compound, system, functional, remark, result
neutral K atom interacting with a neutral Te atom in vacuum, "lowest electronic state found, the interaction energy over the bare nuclei's repulsion", scalar-relativistic r²SCAN, not checked against measurements, screening function (0.25 Å apart) 0.179; screening function (0.3 Å apart) 0.142; screening function (0.35 Å apart) 0.111; screening function (0.4 Å apart) 0.0896; screening function (0.45 Å apart) 0.0734; screening function (0.5 Å apart) 0.0612
neutral S atom interacting with a neutral Lu atom in vacuum, "lowest electronic state found, the interaction energy over the bare nuclei's repulsion", scalar-relativistic r²SCAN, not checked against measurements, screening function (0.6 Å apart) 0.0314; screening function (0.7 Å apart) 0.0214; screening function (0.8 Å apart) 0.0151; screening function (0.9 Å apart) 0.0106; screening function (1 Å apart) 0.00737; screening function (1.1 Å apart) 0.00512
neutral Li atom interacting with a neutral Ne atom in vacuum, "lowest electronic state found, the interaction energy over the bare nuclei's repulsion", scalar-relativistic r²SCAN, not checked against measurements, screening function (0.25 Å apart) 0.280; screening function (0.3 Å apart) 0.227; screening function (0.35 Å apart) 0.189; screening function (0.4 Å apart) 0.162; screening function (0.45 Å apart) 0.144; screening function (0.5 Å apart) 0.129
neutral Ge atom interacting with a neutral Sn atom in vacuum, "lowest electronic state found, the interaction energy over the bare nuclei's repulsion", scalar-relativistic r²SCAN, not checked against measurements, screening function (2.2 Å apart) -0.000202